First-principles data

compound	space group	system	theory	remark	result
2H-tungsten disulphide	P63/mmc	V_{W}-C_{S} associate, 2H polytype, at the measured lattice, charge -2, C1 symmetry, local vibrational mode: the 3rd highest of 4	r²SCAN	-	change in harmonic wavenumber when the defect's carbon-12 atom is replaced by carbon-13 -18.7 1/cm
HfO2	Pca21	vacancy of O next to interstitial H, charge -3, at a 3-fold site of O, C1 symmetry, local vibrational mode: the 2nd highest of 3	r²SCAN	the structure may be metastable in r2SCAN	H→D isotope shift of the defect's harmonic vibrational frequency -321.2 1/cm; ν(H)/ν(D) (harmonic, H → D at the defect) 1.368
corundum (aluminum oxide)	-	Si_{Al}-N_{O} associate, charge -2, C1 symmetry, local vibrational mode: the only one, shared by the defect's N and Si	r²SCAN	its lab check passed, but had no case like this	isotopic shift Δν in the harmonic approximation (³⁰Si relative to ²⁸Si at the Si atom of the defect) -7.3 1/cm; harmonic wavenumber shift Δν for ¹⁵N-for-¹⁴N substitution at the defect's nitrogen atom -21.8 1/cm
zinc-blende SiGe	-	O_{i}-Sb_{Si} associate, an ordered alloy, charge -1, Cs symmetry, local vibrational mode: the 8th highest of 8, in a phonon gap	r²SCAN	its lab check passed, but had no case like this	harmonic ¹⁶O → ¹⁸O isotope shift for the defect O atom -7.9 1/cm
hexagonal lanthana	P-3m1	Al_{La} defect, charge -1, Cs but nearly C3v symmetry, local vibrational mode: the 4th highest of 4, mainly a stretch of O-Al	r²SCAN	its lab check passed, but had no case like this	Δω_harm (¹⁶O → ¹⁸O at an O site 1.81 Å from the defect Al) -11.5 1/cm
zinc-blende GaP	F-43m	N on P's site next to O on P's site, charge 0, Cs symmetry, local vibrational mode: the highest of 5	r²SCAN	-	harmonic wavenumber shift Δν for ¹⁵N-for-¹⁴N substitution at the defect's nitrogen atom -15.6 1/cm
rhombohedral LAO	R-3c	H_{i}-F_{O} associate, charge 0, C1 symmetry, local vibrational mode: the 2nd highest of 3	r²SCAN	-	H→D isotope shift of the defect's harmonic vibrational frequency -389.6 1/cm; ν(H)/ν(D) (harmonic, H → D at the defect) 1.389
wurtzite AlN	P63mc	interstitial Al, charge +3, Cs symmetry, local vibrational mode: the highest of 2, mostly of atoms other than the defect's Al	r²SCAN	may lie within the host's longitudinal optical band	change in harmonic vibrational wavenumber on ¹⁵N labelling of a neighbouring ¹⁴N atom -7.8 1/cm
3C-silicon carbide	F-43m	C_{Si}-C_{Si} associate, 3C polytype, charge +2, Cs symmetry, local vibrational mode: the highest of 6, mainly a stretch of C-C	r²SCAN	the structure may be metastable in r2SCAN	change in harmonic wavenumber when both of the defect's carbon-12 atoms are replaced by carbon-13 -22.8 1/cm; harmonic isotopic shift Δν relative to ¹²C on ¹³C labeling of a single site 1.48 Å from the C of the defect -17.6 1/cm
monoclinic zirconium dioxide	-	F_{i}-Si_{Zr} associate, charge -1, C1 symmetry, local vibrational mode: the 2nd highest of 4, mainly a stretch of O-Si	r²SCAN	its lab check passed, but had no case like this	isotopic shift Δν in the harmonic approximation (³⁰Si relative to ²⁸Si at the Si atom of the defect) -13.0 1/cm; Δω_harm (¹⁶O → ¹⁸O at an O site 1.59 Å from the defect Si) -23.2 1/cm
MgO (magnesia)	-	Li_{Mg}-B_{Mg} associate, charge 0, Cs symmetry, local vibrational mode: the highest of 4	r²SCAN	its lab check passed, but had no case like this	change in harmonic wavenumber when the defect's boron-11 atom is replaced by boron-10 44.2 1/cm
2H-molybdenum disulphide	P63/mmc	C_{S}-C_{S} associate, 2H polytype, at the measured lattice, charge -2, D3h symmetry, local vibrational mode: the 2nd highest of 4, shared by the defect's C and C, 2-fold degenerate	r²SCAN	-	change in harmonic wavenumber when both of the defect's carbon-12 atoms are replaced by carbon-13 -24.8 1/cm
cubic BAs	F-43m	As on B's site next to interstitial H, charge +1, C3v symmetry, local vibrational mode: the 2nd highest of 2, a bend or wag of H across its bond to As, 2-fold degenerate	r²SCAN	the cell may be too small	H→D isotope shift of the defect's harmonic vibrational frequency -296.3 1/cm; ν(H)/ν(D) (harmonic, H → D at the defect) 1.360
CuAu-type InGaAs2	-	Si_{In}-Be_{Ga} associate, In and Ga in alternate (001) planes (the real alloy is mostly random), charge 0, C1 symmetry, local vibrational mode: the 6th highest of 6	r²SCAN	-	isotopic shift Δν in the harmonic approximation (³⁰Si relative to ²⁸Si at the Si atom of the defect) -8.3 1/cm
monoclinic gallium(III) oxide	-	N_{O}-Li_{Ga} associate, charge +2, at a 3-fold site of O and a 4-fold site of Ga, C1 symmetry, local vibrational mode: the 3rd highest of 3	r²SCAN	its lab check passed, but had no case like this; may lie within the host's longitudinal optical band	harmonic isotope shift for ⁷Li → ⁶Li substitution at the defect Li site 11.4 1/cm
InP (indium(III) phosphide)	-	Si_{In}-Mg_{In} associate, charge 0, Cs symmetry, local vibrational mode: the 11th highest of 12 found about its light atoms, in a phonon gap	r²SCAN	its lab check passed, but had no case like this; further local modes may be missing	isotopic shift Δν in the harmonic approximation (³⁰Si relative to ²⁸Si at the Si atom of the defect) -0.7 1/cm; change in harmonic vibrational wavenumber when magnesium-26 replaces magnesium-24 in the defect center -2.0 1/cm